Calculated properties

* RuO4 adsorbed on bare Mo(110), coverage 0.89 per nm², intact: RPA@PBEsol//r²SCAN+rVV10 (remark: not checked against measurements; partly dissociated, with a bond stretched by over 18%; at best metastable, as a reacted form is lower in r2SCAN+rVV10) adsorption energy (negative if bound) -8.04 eV
* RhCp(CO)2 adsorbed on Rh(111) precovered with 5.7 NH per nm², 1.57 nm² cell: optB88-vdW//rev-vdW-DF2 (remark: the same calculation in rev-vdW-DF2 missed its lab check on clean surfaces) adsorption energy E$_{ads}$ (negative = bound) -2.49 eV
* atomic F/Cu(100), clean surface, coverage 0.99 per nm²: RPA@PBEsol//r²SCAN+rVV10 (remark: not checked against measurements) adsorption energy (negative if bound) -3.55 eV
* Al(N(CH$_{3}$)$_{2}$)2(acac) on Al/Sc-terminated Al$_{3}$Sc(111), acac: acetylacetonate: r²SCAN+rVV10//rev-vdW-DF2 (remark: the same calculation in rev-vdW-DF2 missed its lab check) adsorption energy E$_{ads}$ (negative = bound) -2.18 eV, formation energy w.r.t. Al(s) + CH$_{4}$(g) + H$_{2}$O(g) + NH$_{3}$(g) + H$_{2}$(g) 5.72 eV
* Ta(NMe2)5 adsorbed on amorphous Al2O3 with 7.2 F per nm², coverage 0.45 per nm², intact: HSE06-D3//r²SCAN+rVV10 (remark: not checked against measurements; partly dissociated, with a bond stretched by over 18%; one small patch, and a learned potential made the glass; the surface is metastable, as it has a lower form; a bond of the surface opens) adsorption energy (negative if bound) -2.17 eV
* HF on a clean Si(111) slab with a (2×2) adatom–rest-atom structure, coverage 0.65 per nm², intact: RPBE-D3//r²SCAN+rVV10 (remark: the same calculation in r2SCAN+rVV10 missed its lab check; at best metastable, as a reacted form is lower in r2SCAN+rVV10) adsorption energy (negative if bound) -0.35 eV
* acetone adsorbed on bare monoclinic WO3(001), coverage 0.92 per nm², intact: HSE06-D3//r²SCAN+rVV10 adsorption energy (negative if bound) -1.19 eV
* GaEt3 adsorbed on hydroxylated monoclinic ZrO2(-111), with 4.5 bridging OH per nm², coverage 0.75 per nm², intact: HSE06-D3//r²SCAN+rVV10 (remark: not checked against measurements; a bond of the surface opens) adsorption energy (negative if bound) -1.80 eV
* CO adsorbed on Ru(10-15) precovered with 8.9 O per nm², 1.35 nm² cell: rev-vdW-DF2 (remark: this method missed its lab check on clean surfaces; the search may have missed a lower arrangement of the layer) adsorption energy E$_{ads}$ (negative = bound) -1.47 eV, adsorption energy relative to that on the clean surface (positive = destabilized) 0.70 eV
* SiCl3F adsorbed on Mo/Si-terminated tetragonal MoSi2(110): r²SCAN+rVV10//rev-vdW-DF2 (remark: the same calculation in rev-vdW-DF2 missed its lab check) adsorption energy E$_{ads}$ (negative = bound) -1.64 eV, formation energy w.r.t. HF(g) + SiH$_{4}$(g) + HCl(g) + H$_{2}$(g) -5.50 eV
* MeCHO adsorbed on amorphous SiO2 with 4.1 OH per nm², coverage 0.69 per nm², intact: RPBE-D3//r²SCAN+rVV10 (remark: the same calculation in r2SCAN+rVV10 missed its lab check; one small patch, and a learned potential made the glass; the surface is metastable, as it has a lower form; at best metastable, as a reacted form is lower in r2SCAN+rVV10) adsorption energy (negative if bound) -0.93 eV
* CoCp(CO)2 adsorbed on Si0.5Ge0.5(100)-(2×1), with one Cl on each dimer atom, coverage 0.82 per nm², intact: HSE06-D3//r²SCAN+rVV10 (remark: not checked against measurements; one random arrangement of the alloy) adsorption energy (negative if bound) -0.47 eV
* GaEt3 adsorbed on bare W(110), coverage 0.88 per nm², intact: r²SCAN+rVV10 (remark: this method missed its lab check; at best metastable, as a reacted form is lower in r2SCAN+rVV10) adsorption energy (negative if bound) -2.52 eV
* SiF$_{2}$ adsorbed on C49 TiSi$_{2}$(021) with Si termination (a < c < b setting): rev-vdW-DF2 (remark: this method missed its lab check) adsorption energy E$_{ads}$ (negative = bound) -1.91 eV, E$_{form}$ (ref. HF(g), SiH$_{4}$(g), H$_{2}$(g)) -3.01 eV
* N* on clean β-Si$_{3}$N$_{4}$(0001), coverage 0.67 per nm²: RPBE-D3//r²SCAN+rVV10 (remark: not checked against measurements; the surface is metastable, as it has a lower form) adsorption energy (negative if bound) -3.81 eV, adsorption energy per half N$_{2}$ molecule consumed, free N$_{2}$ as reference 1.25 eV
* c-CH$_{2}$CH$_{2}$CH$_{2}$CHCH on NiSi(111) with mixed Ni/Si termination: optB88-vdW//rev-vdW-DF2 (remark: the same calculation in rev-vdW-DF2 missed its lab check) adsorption energy E$_{ads}$ (negative = bound) -1.75 eV, E$_{form}$ using CH$_{4}$ gas and H$_{2}$ gas as references 3.05 eV
* adsorbed AlH$_{3}$ on Al/Ni-terminated NiAl(110): r²SCAN+rVV10//rev-vdW-DF2 (remark: the same calculation in rev-vdW-DF2 missed its lab check) adsorption energy E$_{ads}$ (negative = bound) -2.52 eV, E$_{f}$ relative to Al(s) and H$_{2}$(g) -0.97 eV
* acetylacetone (enol) adsorbed on hydroxylated hexagonal La2O3(0001), with 10.0 OH per nm², coverage 0.83 per nm², intact: HSE06-D3//r²SCAN+rVV10 (remark: not checked against measurements; one of several forms of this termination; the surface is metastable, as it has a lower form; at best metastable, as a reacted form is lower in r2SCAN+rVV10; a bond of the surface opens) adsorption energy (negative if bound) -1.33 eV
* chlorine adatom on bare amorphous InGaZnO$_{4}$, coverage 0.86 per nm²: RPBE-D3//r²SCAN+rVV10 (remark: not checked against measurements; the gap nearly closes, so it's sensitive to the cell and method; one small patch, and a learned potential made the glass) adsorption energy (negative if bound) -1.85 eV, adsorption energy per half Cl$_{2}$ molecule consumed, free Cl$_{2}$ as reference -0.56 eV
* [CH3][N]1[SiH]2[N]([CH3])[C]12[CH3] adsorbed on Ir(111): rev-vdW-DF2 (remark: this method missed its lab check; a pose with a barely broken bond is lower; some starts fell apart, so it may be short-lived) adsorption energy E$_{ads}$ (negative = bound) -3.98 eV, formation energy w.r.t. CH$_{4}$(g) + NH$_{3}$(g) + SiH$_{4}$(g) + H$_{2}$(g) 1.39 eV
* cyclo[CH2CH2CH2CH2CH2] adsorbed on Al/Rh-terminated RhAl(110): RPBE//rev-vdW-DF2 (remark: the same calculation in rev-vdW-DF2 missed its lab check) adsorption energy E$_{ads}$ (negative = bound) 0.27 eV, E$_{form}$ using CH$_{4}$ gas and H$_{2}$ gas as references 4.38 eV
* clean TiN(100) with adsorbed HfF$_{4}$, coverage 0.86 per nm², intact: vdW-DF2 (remark: the same calculation in r2SCAN+rVV10 missed its lab check) adsorption energy (negative if bound) -2.40 eV
* AlMe2Cl adsorbed on hydroxylated wurtzite ZnO(10-10), with 3.0 terminal OH, 3.0 bridging OH and 3.0 H2O per nm², coverage 0.75 per nm², intact: rev-vdW-DF2//r²SCAN+rVV10 (remark: not checked against measurements; counts from the monomer, though the vapour can be largely dimers; a bond of the surface opens) adsorption energy (negative if bound) -1.76 eV
* RhF6 adsorbed on Si-terminated MnP-type RhSi(011) (axes b < a < c): RPBE//rev-vdW-DF2 (remark: the same calculation in rev-vdW-DF2 missed its lab check) adsorption energy E$_{ads}$ (negative = bound) -5.44 eV, formation energy w.r.t. Rh(s) + HF(g) + H$_{2}$(g) 1.91 eV
* HBr adsorbed on H-terminated Ge(100)-(2×1) with one H per dimer atom, coverage 0.78 per nm², intact: r²SCAN+rVV10 (remark: not checked against measurements) adsorption energy (negative if bound) -0.21 eV
* ZrCp(NMe2)3 adsorbed on fluorinated monoclinic HfO2(001), with 7.6 bridging F per nm², coverage 0.95 per nm², intact: RPBE-D3//r²SCAN+rVV10 (remark: not checked against measurements; one of several forms of this termination; the surface is metastable, as it has a lower form) adsorption energy (negative if bound) -1.63 eV
* SiF$_{3}$N(CH$_{3}$)$_{2}$ adsorbate on CoSi$_{2}$(111), Si-terminated: rev-vdW-DF2 (remark: this method missed its lab check) adsorption energy E$_{ads}$ (negative = bound) -0.53 eV, formation energy relative to CH$_{4}$(g), NH$_{3}$(g), SiH$_{4}$(g), HF(g) and H$_{2}$(g) -3.10 eV
* iPr-dad adsorbed on Co/Si-terminated CoSi(100) precovered with 15.4 Si per nm², 1.56 nm² cell, iPr-dad: 1,4-diisopropyl-1,4-diazabutadiene: r²SCAN+rVV10//rev-vdW-DF2 (remark: the same calculation in rev-vdW-DF2 missed its lab check on clean surfaces; the surface itself rearranges; an adsorbed state may be short-lived; the layer is metastable; the slab's lower magnetic state isn't used) adsorption energy E$_{ads}$ (negative = bound) -2.94 eV
* SiMe3Cl adsorbed on bare rutile SnO2(110), coverage 0.78 per nm², intact: HSE06-D3//r²SCAN+rVV10 (remark: not checked against measurements; depends on the slab's thickness; at best metastable, as a reacted form is lower in r2SCAN+rVV10) adsorption energy (negative if bound) -1.40 eV
* Al-terminated θ-CuAl$_{2}$(001) with adsorbed cyclo[CH$_{2}$CH$_{2}$CH$_{2}$CH$_{2}$CH$_{2}$CH$_{2}$CH$_{2}$CH$_{2}$]: RPBE//rev-vdW-DF2 (remark: the same calculation in rev-vdW-DF2 missed its lab check) adsorption energy E$_{ads}$ (negative = bound) 0.23 eV, E$_{form}$ using CH$_{4}$ gas and H$_{2}$ gas as references 7.03 eV
* HF on GaN(0001) with 0.75 Cl per top Ga atom, coverage 0.95 per nm², intact: RPBE-D3//r²SCAN+rVV10 (remark: not checked against measurements; distant slab atoms move, so it may depend on the cell's size; the slab has an unscreened polarization field) adsorption energy (negative if bound) -0.15 eV